MACE-MPA-0 (machine-learned potential) predicts that neutral H in an interstitial position in MoW2Si6 in C222 (36-atom cell, μ_i = μ_i(pure element)) has a formation energy E_f of 1.38 eV.